Computed values

r²SCAN gives the coincidence interface of RuAl(110) with Si-terminated 3C-SiC(111) (matched at 13:20 surface cells, rotated by 16.1°, SiC strained by 0.8% and -1.3%) (remark: an idealized interface) a shortest Al-C distance across the interface of 3.01 Å, a shortest Al-Si distance across the interface of 2.57 Å, a shortest Ru-C distance across the interface of 2.39 Å and a shortest Ru-Si distance across the interface of 2.36 Å.